First-principles data

amorphous InGaZnO4 of low density (5.53 g/cm³), Ga atom (bonded to 4 O; 2.37 Å from the defect) at interstitial H (charge -1; as a hydroxyl; nearest metals Ga at 2.4 Å, Ga at 2.5 Å, Zn at 2.5 Å, Zn at 2.7 Å and In at 2.9 Å); r2SCAN meta-GGA (remark: not checked against measurements; a learned potential made the glass; metals trap two of the electrons, and in HSE06 such forms are almost never as stable as charge +1; includes a lasting rearrangement of the glass; without the cell's charged background, about 0.2 eV higher per unit of positive charge; with the core hole its sign may differ); initial-state chemical shift of the Ga 1s binding energy from its mean in the defect-free film: 0.32 eV; Ga 1s binding energy shift in the initial-state approximation, relative to the same atom without the defect: 0.13 eV
gaseous Al(CH2SiMe3)Cl2, name: dichloro(trimethylsilylmethyl)aluminium; ωB97M-V//ωB97X-D3(BJ) (remark: not checked against measurements); adiabatic IP (cation undergoes rearrangement): 9.05 eV; adiabatic EA: 0.78 eV; vertical detachment energy (VDE) of the anion: 1.87 eV
dried amorphous SiO2, with strained, exposed Si and 1.4 free OH per nm², Cl atom (in AlCl2; bonded to Al; accepting an H bond from O) of reacted AlCl3 (split into AlCl2 (on O) and Cl (on Si)), coverage 0.69 per nm²; r2SCAN on r2SCAN+rVV10 geometries (remark: one small patch, and a learned potential made the glass; the surface is metastable, as it has a lower form; other products may be lower); ground-state Bader charge of Cl: -0.79 e; Cl Bader charge (core-hole state, incl. hole charge): 0.03 e; Bader electrons gained by the adsorbate upon core-hole creation (overestimates the charge transfer): 0.13
Pt [Fm-3m], solute Ag on the (111) surface, unreconstructed, with the B step (close-packed, with a triangular microfacet), on the vicinal (332) surface with terraces 12.8 Å wide, one Ag per 8.3 Å of step; RPBE on rescaled PBEsol geometries (remark: not checked against measurements); step-edge binding energy E_b (most favourable terrace site to most favourable step site, positive for attraction to the step): 0.29 eV; change in step energy per unit length on moving Ag from the terrace to the step: -34 meV/Å; base-10 logarithm of the occupation of the most favourable step site relative to the most favourable terrace site (dilute Boltzmann approximation, 25 °C): 4.9; base-10 logarithm of the occupation of the most favourable step site relative to the most favourable terrace site (dilute Boltzmann approximation, 200 °C): 3.1; base-10 logarithm of the occupation of the most favourable step site relative to the most favourable terrace site (dilute Boltzmann approximation, 400 °C): 2.2
MgCp2 adsorbed on hydroxylated monoclinic HfO2(-111), with 2.3 terminal OH, 2.3 bridging OH and 2.3 H2O per nm², intact molecule, surface coverage 0.76 nm^-2; RPBE-D3//r2SCAN+rVV10 (remark: not checked against measurements; partly dissociated, with a bond stretched by over 18%; a bond of the surface opens); adsorption energy (negative if bound): -1.17 eV
hydroxyl-covered (0001) face of alpha-Al2O3 with 15.3 bridged OH groups/nm², band of the rock of CH3 bonded to Si (the 3rd highest in wavenumber of 3 such; one mode per cell) at the reacting site after the step O-H* + SiMe3Cl → O-SiMe3* + HCl, 1.4 nm² surface cell; HSE06-D3(BJ) (remark: not checked against measurements; the product may have lower forms); IR intensity per cell with the field normal to the surface: 0.0 km/mol
Ru [P63/mmc], I2-type BSF on (0001), ε_∥ = +2% (biaxial, in-plane, tension positive); r2SCAN meta-GGA (remark: not checked against measurements); fault energy per unit area: 731 mJ/m²
bare TiN(100), reaction Mo(C6H6)2 → C12H11Mo* + H* (by C-H scission, on the surface's metal atoms) at a full inhibitor layer of acetylacetone (enol) (bound by Hacac → C5H7O2* + ½ H2; 3.4 per nm²), 1.78 nm² cell; r2SCAN+rVV10 (remark: not checked against measurements; from a constrained structure, not a true saddle; its electronic state is in doubt); transition-state energy relative to the adsorbed state: 5.34 eV
pair of neutral Kr and Bi atoms in vacuum, lowest-energy electronic solution found, classical scattering integral over the repulsive part of the pair potential, energy as E_CM; scalar-relativistic ωB97M-V (remark: not checked against measurements); cross section for momentum transfer at an energy of 100 eV: 5.78 Å²; cross section for momentum transfer at an energy of 300 eV: 3.60 Å²; cross section for momentum transfer at an energy of 1000 eV: 2.02 Å²; cross section for momentum transfer at an energy of 3000 eV: 1.10 Å²
Ge in place of one Al atom 2.1 Å below the Al/Ni-terminated NiAl(110) surface; rev-vdW-DF2 (remark: this method missed its lab check on pure metals); substitution energy E_sub (Ge on the Al site, elemental solid reference states): 0.93 eV; energy of segregation from the corresponding site 4.2 Å deep to this site (negative if favorable): -0.15 eV
the reaction Zn(C2H5)(acac)* → Zn(acac)* + C2H5* on Mo(110), acac: acetylacetonate; r2SCAN+rVV10//rev-vdW-DF2 (remark: the same calculation in rev-vdW-DF2 missed its lab check; a reactant or product has no intact minimum); forward activation barrier from the adsorbed reactant: 0.39 eV; E_a,app (from the gas-phase reactant): -3.57 eV
two MnP-type NiSi(010) electrodes joined by 3.5 F atoms per nm², layers listed bottom to top, close-packed directions aligned; r2SCAN + Landauer transport (remark: this method missed its lab check on sharp joins of pure metals; an idealized interface); specific resistance: 1.54 fΩ m²; mean probability of electron backscattering at the interface: 46.2 %; Landauer G/A: 0.2999 ×10¹⁵ S/m²
β-Si3N4, point defect Ir(i), μ_tot(q = -1) = 0 μB, μ_tot(q = -2) = 1 μB; HISS (remark: one charge is never the lowest (negative U); such barriers missed their lab check, and real ones can be far lower); ΔE_b for electron capture, q = -1 (classical, from potential energy curves along the configuration coordinate): 0.15 eV
gas-phase dissociative ionization e⁻ + AlMe2(iPr) → AlMe2 + iPr⁺ + 2 e⁻; r2SCAN-D4//ωB97X-D3(BJ) (remark: not checked against measurements); thermodynamic threshold (T = 0 K): 10.15 eV
interstitial C at the metastable form of the coincidence interface of Al-terminated θ-CuAl2(001) with N-terminated WC-type TaN(0001), area per solute 1.08 nm², supercell with 3:15 surface cells, rotation angle 15°, in-plane strains in TaN of 0.1% and -3.7%; GGA-PBEsol (remark: the same calculation in r2SCAN missed its lab check; an idealized interface, with no sites tried inside the TaN; the clean interface may be only metastable; a lower structure may exist; the fracture surfaces are metastable; a lower, rearranged form isn't counted; the conductor would break within itself first); Rice-Wang ΔW_sep per solute, solute retained on the cleaved CuAl2 surface (< 0 embrittling): -0.13 eV
4H-SiC, point defect Al(Si), 4H polytype, charge 0, spin 1/2, on the hexagonal site of Si, about C1 symmetry, nucleus: C with 3 Si at 1.85 to 1.86 Å and 1 Al at 2.01 Å, with the most spin; HSE06 hybrid DFT (remark: the cell is far too small for this state; sensitive to the k-mesh); atomic spin population (Voronoi partitioning): 0.116 electrons; spin-up minus spin-down s occupation in the atom's PAW sphere: 0.003 electrons; p-orbital spin population in the atom's PAW sphere: 0.068 electrons